DFT results

## Fe5SiB2 (I4/mcm)
r2SCAN results
electric field gradient (EFG) Vzz at silicon nuclei: 1.13 ×10²¹ V/m²
asymmetry parameter of the electric field gradient at Si: 0.00
electric field gradient (EFG) Vzz at boron nuclei: 0.17 ×10²¹ V/m²
asymmetry parameter of the electric field gradient at B: 0.18
magnitude of e²qQ/h at the B site: 0.172 MHz
highest-frequency B NQR line: 0.086 MHz

## CrNbVO6 (P42nm)
r2SCAN+U results
electric field gradient (EFG) Vzz at chromium nuclei: -1.18 ×10²¹ V/m²
asymmetry parameter of the electric field gradient at Cr: 0.96
magnitude of e²qQ/h at the Cr site: 4.27 MHz
highest-frequency Cr NQR line: 2.44 MHz
electric field gradient (EFG) Vzz at niobium nuclei: 4.87 ×10²¹ V/m²
asymmetry parameter of the electric field gradient at Nb: 0.24

## NaTl2VCl6 (C2/m)
r2SCAN+U+rVV10 results
electric field gradient (EFG) Vzz at vanadium nuclei: 7.15 ×10²¹ V/m²
asymmetry parameter of the electric field gradient at V: 0.71
magnitude of e²qQ/h at the V site: 8.99 MHz
highest-frequency V NQR line: 1.82 MHz

## RaHgAs2O7 (P-1)
r2SCAN results
electric field gradient (EFG) Vzz at radium nuclei: 16.7 ×10²¹ V/m²
asymmetry parameter of the electric field gradient at Ra: 0.87

## SrLa2InN (P4/mmm)
r2SCAN+rVV10 results
electric field gradient (EFG) Vzz at nitrogen nuclei: 1.54 ×10²¹ V/m²
asymmetry parameter of the electric field gradient at N: 0.00
magnitude of e²qQ/h at the N site: 0.763 MHz
highest-frequency N NQR line: 0.572 MHz

## Sr2NiF7 (P21/c)
r2SCAN+U results
electric field gradient (EFG) Vzz at nickel nuclei: -12.2 ×10²¹ V/m²
asymmetry parameter of the electric field gradient at Ni: 0.35
magnitude of e²qQ/h at the Ni site: 47.6 MHz
highest-frequency Ni NQR line: 24.3 MHz

## Y10FeCd3 (P63/mmc)
r2SCAN results
electric field gradient (EFG) Vzz at iron nuclei: 2.42 ×10²¹ V/m²
asymmetry parameter of the electric field gradient at Fe: 0.00
electric field gradient (EFG) Vzz at cadmium nuclei: -4.61 ×10²¹ V/m²
asymmetry parameter of the electric field gradient at Cd: 0.59

## Mg2Cu2In (C2/m)
r2SCAN results
electric field gradient (EFG) Vzz at magnesium nuclei: -0.50 ×10²¹ V/m²
asymmetry parameter of the electric field gradient at Mg: 0.76
magnitude of e²qQ/h at the Mg site: 2.42 MHz
highest-frequency Mg NQR line: 0.665 MHz
electric field gradient (EFG) Vzz at copper nuclei: 4.42 ×10²¹ V/m²
asymmetry parameter of the electric field gradient at Cu: 0.58